LAK on r2SCAN geometries predicts that an In atom (bonded to 5 O; 2.85 Å from the defect) at an O vacancy holding two H (charge +2; as one H on metal and a hydroxyl; the missing O was bonded to 2 In and 2 Zn; nearest metals Zn at 1.9 Å, Zn at 1.9 Å, In at 2.6 Å, In at 2.9 Å and Zn at 3.3 Å) in amorphous ternary oxide containing indium and zinc in a mole ratio of 1 to 5 (remark: such values missed their lab check, which had only other elements; a learned potential made the glass) has a C_Q(¹¹⁵In) of 248 MHz. HSE06 predicts that V_O + N near the interface of amorphous Al₂O₃ on beta-Ga₂O₃(2̄01) (0.7 Å into the amorphous Al2O3 from interface 2) (remark: one site in one model; this method missed its lab check) has a 14N isotropic hyperfine interaction at the main spin-bearing atom, charge state +2 of 34.9 MHz. r2SCAN+rVV10//rev-vdW-DF2 predicts that HCHO on Ir(111) with 2.9 preadsorbed PF₃ per nm² (1.03 nm² cell) (remark: the same calculation in rev-vdW-DF2 missed its lab check on clean surfaces) has an Ead (negative = bound) of -1.30 eV. r²SCAN gives a Ga vacancy near the interface of pseudomorphic Al0.25Ga0.75N on GaN(0001) (6.2 Å into the GaN from interface 1, the Ga face, (0001), of GaN against Al0.25Ga0.75N, at a site bonded to 4 N) (remark: one site in one model; one charge is only metastable; the defect moves or rebonds away from this site; a broken-symmetry spin state; the same calculation in HSE06 missed its lab check) a Fermi level position above the GaN VBM where the stable charge state changes between +2 and +1 of -0.03 eV. rev-vdW-DF2 predicts that inward diffusion of B at the Si-terminated MnP-type RhSi(011) surface (axes b < a < c, 1.3 B atoms/nm², from its most stable site up to 2.15 Å deep to that 2.15 to 4.3 Å deep) (remark: not checked against measurements; metastable, as a structure with a displaced host atom lies lower) has an overall classical barrier height (ZPE excluded) of 1.36 eV, a zero-point vibrational energy (ZPVE) correction to the barrier height of -0.01 eV and a ν0(300 °C) of 6.1e+12 s⁻¹. rev-vdW-DF2 gives the band of the O-H stretch of hydrogen-bonded OH bonded to Mo (one mode per cell) at the reacting site after the step O-MoO2Cl* + H2O → O-MoO2(OH)* + HCl (earlier: MoO2Cl2 binds at O-H and loses Cl as HCl) on amorphous InGaZnO₄ surface model (OH coverage = 6.9 nm⁻²) (1.2 nm² cell) (remark: not checked against measurements; one small patch, and a learned potential made the glass; the product may have lower forms) a surface-normal component of the infrared intensity per cell of 86 km/mol. RPBE on rescaled r2SCAN geometries gives the interstitial-interstitial N–O complex in hexagonal Ru in P6₃/mmc (96-site supercell) (remark: not checked against measurements) an Eb of the most stable configuration found (Eb > 0 for attraction) of 0.020 eV. r2SCAN+rVV10 predicts that a ferroelectric o-phase (Pca21) ZrO₂ (111) layer between two grounded Ru (0001) contacts (6 cation planes thick, hcp Ru strained to fit the film, abrupt single-domain model, polarization counted from cubic fluorite, with 1/2 O removed for each outermost cation at its top interface, polarized toward the top interface, at the interface that the polarization points toward) (remark: not checked against measurements) has a d_int (last cation plane of the film to first plane of the electrode) of 2.47 Å, an intralayer buckling of the electrode's 1st layer of 0.14 Å, an area-normalized Bader charge of the adjacent half-electrode of -3.74 e/nm², a Bader atomic charge averaged over the film's outermost O atoms of -1.28 e and a z(outermost O) − z(outermost cations) in the film (z pointing outward) of 0.41 Å. r²SCAN predicts that an extra Ir atom in ordinary-density amorphous SiO₂ built by bond switching (charge -1, mean over cells' lowest sites) (remark: the glass is a bond-switching model) has a Bader charge of Ir of -0.79 e and a spin moment of the whole cell (N↑ − N↓) of 0.0 Bohr magnetons. LAK on r2SCAN geometries gives an O atom (bonded to 3 In; 2.14 Å from the defect) at interstitial H (charge -1; as a hydroxyl; nearest metals Ga at 2.5 Å, In at 2.6 Å, In at 2.6 Å, Ga at 2.6 Å and In at 3.1 Å) in amorphous mixed oxide of indium, gallium and zinc in the atomic proportions 3:1:1 (remark: such values missed their lab check; a learned potential made the glass; metals trap two of the electrons, and in HSE06 such forms are almost never as stable as charge +1) a ¹⁷O quadrupolar coupling constant C_Q of 3.75 MHz. HSE06 gives C at the Zr position (C_Zr) in tetragonal ZrSiO₄ in I4₁/amd (remark: the carriers may be the host's own; a charge may not be stable; a further charge may be stable) a highest stable defect charge state of 4 e. r²SCAN gives Ni segregant at the N-terminated Ir(111)/TiN(111) coincidence interface (most stable site, one solute atom per 1.02 nm², matched at 16:13 surface cells, rotated by 13.9°, TiN strained by 0.8% and 0.8%) (remark: an idealized interface, with no sites tried inside the TiN) a closest Ni-N separation at the solute atom of 2.38 Å, a closest Ni-Ir separation at the solute atom of 2.51 Å, a closest Ni-Ti separation at the solute atom of 2.97 Å, a Bader charge of the Ni solute of 0.44 e, a Hirshfeld magnetic moment on the Ni solute atom of 0.35 Bohr magnetons and a volume of the Voronoi polyhedron around the Ni solute of 13.8 Å³. r²SCAN predicts that interstitial O near the interface of SiO₂ with the polar 4H-SiC faces, (0001) and (000-1) (0.3 Å into the 4H-SiC from interface 1, the Si face, (0001), of 4H-SiC against SiO2, bonded to 1 C + 1 Si at charge 0, bonded to 2 Si at charge -2) (remark: one site in one model; shallow levels aren't counted; the defect moves or rebonds away from this site; its depth differs with its charge) has a lowest-formation-energy charge state with the Fermi level at the valence band edge of 4H-SiC of 0.00 e and a thermodynamically stable charge state with the Fermi level at the 4H-SiC CBM of -2 e. r2SCAN molecular dynamics predicts that one impact of a neutral 50 eV Ar atom on clean (111) surface of copper (incident at 75° from the normal, on a line that passes 1.68 Å from Cu at the top and 0.98 Å from Cu at the top, slab at 0 K, depths below the host's highest atom, negative above it) (remark: one trajectory, not a mean) has a change in potential energy ΔU at t = 0.8 fs of -0.03 eV, a change in potential energy ΔU at t = 5 fs of -0.03 eV, a change in potential energy ΔU at t = 9.2 fs of -0.03 eV, a change in potential energy ΔU at t = 13.4 fs of -0.03 eV, a change in potential energy ΔU at t = 17.6 fs of -0.02 eV and a change in potential energy ΔU at t = 21.8 fs of 0.00 eV. HSE06 predicts that the vacancy-Hf pair (V_N–Hf_Si) in beta-Si₃N₄ (on the N site with 3 Si neighbours at a mean 1.74 Å, net spin 0 μB at charge -1 and 1 μB at charge -2, in a metastable form at charge -1) has a trap level Et − Ev (−/2−) of 4.57 eV and a trap depth Ec − Et (−/2−) of 1.20 eV. PBEsol on r2SCAN geometries gives Hf dissolved in orthorhombic TiSi₂ in Cmcm (rich limits set by the pure elements or spontaneous vacancies, ignoring other compounds) (remark: the same calculation in r2SCAN missed its lab check) a Q (V_Ti mechanism, equilibrium, Ti-rich, from the most stable site) of 8.69 eV and a Q (V_Ti mechanism, equilibrium, Si-rich, from the most stable site) of 6.61 eV.